Calculated properties

tetragonal V2RuFe (P4/mmm, tetragonal), -0.8% equibiaxial strain in (100) | CHGNet 0.3.0 (machine-learned potential) | elastic strain energy 0.566 meV per atom | mean in-plane stress σ∥ (positive = tensile) -0.685 GPa
orthorhombic Pb2SnS2Te (Immm, orthorhombic), -4.5% equibiaxial strain in (001) | PET-OMat-S (machine-learned potential) | elastic strain energy 28.98 meV per atom | mean in-plane stress σ∥ (positive = tensile) -3.654 GPa
trigonal Zr2Nb4C3N3 (P3m1, trigonal), +2.4% (10-10) biaxial strain, out-of-plane dimension fixed | SevenNet-0 (machine-learned potential) | elastic strain energy 24.14 meV per atom | mean in-plane stress σ∥ (positive = tensile) 13.00 GPa
In6TeSSe4, sheet, uniaxial ΔL/L0 = +3.2% along the in-plane direction orthogonal to a shortest lattice vector | PBE | elastic strain energy 4.536 meV per atom | uniaxial stress (tension positive) 1.409 N/m
monoclinic Au7Cu (C2/m, monoclinic), +1% equibiaxial strain in (100) | EAM (force field) | elastic strain energy 1.320 meV per atom | mean in-plane stress σ∥ (positive = tensile) 1.310 GPa
monoclinic InGa2Al3N6 (Cm, monoclinic), +1.5% [100] uniaxial strain | MACE-MPA-0 (machine-learned potential) | elastic strain energy 2.259 meV per atom | stress along the uniaxial loading direction (positive for tension) 4.132 GPa
LiOH (P4/nmm), -2.4% uniaxial strain along [110] | PET-MAD-S 1.6+D3(BJ) (machine-learned potential) | elastic strain energy 1.247 meV per atom | stress along the uniaxial loading direction (positive for tension) -1.966 GPa
B19 WIr (Pmma), +2.25% shear strain between [001] and [010] | PET-OMAD-S (machine-learned potential) | elastic strain energy 3.367 meV per atom | τ 3.457 GPa